Q: What does r2SCAN+rVV10 give for Sn (100)/Zr5Al3C (10-10)?
A: The work of separation is 2.13 J/m^2, the minimum distance across the interface d_min is 2.66 Å and the Φ(film) − Φ(substrate) is -0.465 eV.